First-principles data

| Formula | Symmetry | Case | Functional | Remark | Result |
|---|---|---|---|---|---|
| 3R-MoSSe | - | - | LDA | doubtful: it includes the strain energy of another functional's geometry | ΔEf -0.93 eV atom⁻¹ |
| ordered Mg0.5Zn0.5O | P4/mmm, tetragonal | (110) face, 10.6 Å slab | GGA-PBEsol | - | E_vac − E_VBM 4.57 eV |
| B20 manganese silicide | P213, cubic | (001) face, 8.9 Å slab | GGA-PBEsol | - | magnetic moment 0.76 Bohr magnetons per atom |
| ordered Sn0.25Si0.25Ge0.5 | R3m, rhombohedral | (11-20) face, H-terminated 4.1 Å slab | GGA-PBE | - | electron affinity χ 3.07 eV |
| ordered Cd0.5Mg0.5Te | I-42d, tetragonal | - | revPBE+D3(BJ) | - | ΔEf -0.52 eV atom⁻¹ |
| ordered Sn0.5Ge0.5Se | - | free-standing 2D crystal | r2SCAN+rVV10 | - | E_vac − E_VBM 4.92 eV |
| Ag3CuAu2In2 | Pmm2, orthorhombic | - | PW91 | - | density of states within about 0.4 eV of the Fermi energy 0.270 states/eV per atom |
| TlBi2 | P6/mmm | (11-20) surface, 14.4 Å film | GGA-PBEsol | doubtful | density of states within about 0.2 eV of the Fermi energy 0.439 states/eV per atom |
| VNbO4 | Imm2, orthorhombic | - | vdW-DF-cx | - | density of states within about 0.4 eV of the Fermi energy 0.309 states/eV per atom; spin polarization around the Fermi energy 65.19 %; highest spin moment of any atom 1.500 Bohr magnetons |
| GeSi5N8 | Pm | C substituting for N (site 7 of 8), 1 in 16 | GGA-PBEsol | - | length of lattice vector a 7.737 Å; lattice constant b 2.957 Å; lattice parameter c 7.723 Å; mean dopant-site bond length (CN = 3) 1.809 Å; relative change in mean atomic volume 1.330 % |
| WRuO4 | P-421m, tetragonal | - | GGA-PBEsol | - | length of lattice vector a 4.758 Å; lattice parameter c 5.669 Å; calculated density 9.027 g/cm³; mean nearest-neighbour distance 1.933 Å; minimum interatomic distance 1.890 Å |
| ScNi6C2S2 | Pm, monoclinic | - | GGA-PBEsol | - | volume 12.7 Å3/atom |